DFT results

We ran r²SCAN+SOC on a Li dopant on an Au site (next to 2 Ni and 6 Sn) in Sn6CuAu3Ni2 [#162] (1-in-9 replacement) and found that its density of states N(E) averaged over approximately EF ± 0.4 eV is 0.376 states/eV per atom. We ran r²SCAN on a Fe dopant on a Ni site in NiPt7 [#225] (1-in-4 replacement) and found that its density of states N(E) averaged over approximately EF ± 0.4 eV is 1.141 states/eV per atom, its near-EF spin polarization is -24.88 %, its M_tot per cell is 13.56 μB and its maximum spin magnetic moment on a single atom is 3.600 μB. When Ca2RhZn3 [P63/mmc] is calculated with PBEsol, the density of states N(E) averaged over approximately EF ± 0.4 eV is 0.508 states/eV per atom, the isotropic shear modulus μ (Hill approximation) is 30.72 GPa, the E_Hill is 80.52 GPa, the C11 is 96.19 GPa, the C12 is 46.71 GPa and the C13 is 58.63 GPa. We ran PBEsol on the (110) surface of Y3AlN [Cmcm] (10.2 Å film) and found that its density of states N(E) averaged over approximately EF ± 0.4 eV is 0.827 states/eV per atom. When a P dopant on a S site in AlCu3S4 [#121] (1-in-16 replacement) is calculated with HSE06, the density of states N(E) averaged over approximately EF ± 0.4 eV is 0.465 states/eV per atom. When a neutral Br vacancy in ruthenium tribromide [#193] (24 atoms per supercell) is calculated with rVV10, the density of states N(E) averaged over approximately EF ± 0.4 eV is 0.833 states/eV per atom. We ran r²SCAN on Mg substituting for Ag in IrAgCu6 [P4/mmm] (1 in 4) and found that its density of states N(E) averaged over approximately EF ± 0.4 eV is 0.520 states/eV per atom. When the neutral Sc self-interstitial in Sc6Sb2P [#189] (27 atoms per supercell) is calculated with WC, the density of states N(E) averaged over approximately EF ± 0.4 eV is 0.990 states/eV per atom. We ran r²SCAN on Pd2Mo [#139] and found that its density of states N(E) averaged over approximately EF ± 0.4 eV is 0.715 states/eV per atom. We ran HSE06 on Ge substituting for Bi (next to 1 Bi and 3 Pd) in PtPd3Bi8 [R-3] (1 in 16) and found that its density of states N(E) averaged over approximately EF ± 0.4 eV is 0.369 states/eV per atom. When Sb substituting for Ca in CaTi2O4 [Cmcm] (1 in 6) is calculated with HSE06 (remark: doubtful: the cell isn't fully relaxed), the density of states N(E) averaged over approximately EF ± 0.4 eV is 0.112 states/eV per atom. When a Mn dopant on a Ti site in AuFe4Ti [#216] (1-in-4 replacement) is calculated with r²SCAN (remark: doubtful), the density of states N(E) averaged over approximately EF ± 0.4 eV is 0.653 states/eV per atom, the near-EF spin polarization is -55.81 %, the M_tot per cell is 41.2 μB and the maximum spin magnetic moment on a single atom is 3.898 μB. We ran PBEsol on a Ni dopant on a Fe site in Co4Fe [#187] (16.7% Ni doping) and found that its density of states N(E) averaged over approximately EF ± 0.4 eV is 1.187 states/eV per atom, its near-EF spin polarization is -28.55 %, its M_tot per cell is 49.46 μB and its maximum spin magnetic moment on a single atom is 2.428 μB. When GaTi2C [#160] is calculated with PBEsol, the density of states N(E) averaged over approximately EF ± 0.4 eV is 0.417 states/eV per atom. We ran LAK on ZrHf3O [#221] and found that its density of states N(E) averaged over approximately EF ± 0.4 eV is 0.627 states/eV per atom. When AlGa4Y [#51] is calculated with LDA, the density of states N(E) averaged over approximately EF ± 0.4 eV is 0.357 states/eV per atom. When a neutral Hf vacancy (next to 12 Fe, 3 Hf and 1 Ta) in Fe8TaZrHf2 [#156] (36 atoms per supercell) is calculated with r²SCAN, the density of states N(E) averaged over approximately EF ± 0.4 eV is 0.628 states/eV per atom, the near-EF spin polarization is -7.21 %, the M_tot per cell is 44.25 μB and the maximum spin magnetic moment on a single atom is 2.574 μB. When a Ta dopant on a Hf site (site 1 of 2) in VZrHf2Se8 [#10] (1-in-4 replacement) is calculated with rVV10, the density of states N(E) averaged over approximately EF ± 0.4 eV is 0.289 states/eV per atom, the near-EF spin polarization is 61.61 %, the M_tot per cell is 3.007 μB and the maximum spin magnetic moment on a single atom is 1.515 μB. We ran HSE06 on a neutral Cu vacancy in CuHfSc [#107] (27 atoms per supercell) and found that its density of states N(E) averaged over approximately EF ± 0.4 eV is 0.875 states/eV per atom. When a Si dopant on a Ge site (site 3 of 3) in Fe6UGe6 [#191] (16.7% Si doping) is calculated with PBEsol+SOC, the density of states N(E) averaged over approximately EF ± 0.4 eV is 1.281 states/eV per atom, the M_tot per cell is 8.031 μB, the maximum spin magnetic moment on a single atom is 1.352 μB and the magnitude of the largest atomic orbital magnetic moment is 0.498 μB. When a neutral In vacancy (site 3 of 3) in In5Sn3 [P4/mmm] (32-atom cell) is calculated with SOGGA11 (remark: doubtful), the density of states N(E) averaged over approximately EF ± 0.4 eV is 0.482 states/eV per atom. We ran AM05 on a neutral In vacancy in Cu7In [Fm-3m] (32-atom cell) and found that its density of states N(E) averaged over approximately EF ± 0.4 eV is 0.300 states/eV per atom. We ran r²SCAN on a vanadium dopant on a Hf site in HfYBa2O6 [#225] (1-in-4 replacement) and found that its density of states N(E) averaged over approximately EF ± 0.4 eV is 0.586 states/eV per atom, its near-EF spin polarization is -41.21 %, its M_tot per cell is 2.985 μB and its maximum spin magnetic moment on a single atom is 0.172 μB. We ran PBEsol on V substituting for Ni in L12 PtNi3 [Pm-3m] (1 in 24) and found that its density of states N(E) averaged over approximately EF ± 0.4 eV is 1.521 states/eV per atom, its near-EF spin polarization is -39.03 % and its maximum spin magnetic moment on a single atom is 0.639 μB. We ran r²SCAN on Ti3AlC [C2/m] and found that its density of states N(E) averaged over approximately EF ± 0.4 eV is 0.650 states/eV per atom. When a neutral Ge vacancy in Co2La5Ge [#69] (32 atoms per supercell) is calculated with BEEF-vdW, the density of states N(E) averaged over approximately EF ± 0.4 eV is 1.032 states/eV per atom. When SrCu2O3 [Cmmm] is calculated with r²SCAN, the density of states N(E) averaged over approximately EF ± 0.4 eV is 0.305 states/eV per atom. When La substituting for Ba in BaRh3Ge2 [P6/mmm] (1 in 6) is calculated with HSE06, the density of states N(E) averaged over approximately EF ± 0.4 eV is 0.261 states/eV per atom. We ran AM05 on Bi3AuPd12 [#123] and found that its density of states N(E) averaged over approximately EF ± 0.4 eV is 0.528 states/eV per atom. We ran PBEsol+SOC on a neutral vanadium vacancy in AlV3Zr2 [#166] (24 atoms per supercell) and found that its density of states N(E) averaged over approximately EF ± 0.4 eV is 1.341 states/eV per atom. When a neutral Pd vacancy (site 3 of 4) in InCu4Pd7 [#2] (24 atoms per supercell) is calculated with r²SCAN+rVV10 (remark: doubtful: the average over energy may be far from the value at the Fermi level itself, and can even change the other way), the density of states N(E) averaged over approximately EF ± 0.4 eV is 0.494 states/eV per atom. When a Ni dopant on a Zn site in ZnCaSi [#194] (1-in-8 replacement) is calculated with HISS, the density of states N(E) averaged over approximately EF ± 0.4 eV is 0.180 states/eV per atom.